{"compound": "α-quartz silicon dioxide", "space_group": "P3₂21, #154", "system": "Sn_{Si}-Oᵢ pair, charge 0, C1 symmetry", "method": "PBEsol at r2SCAN's lattice", "length of the defect's O-O bond [Å]": 1.502}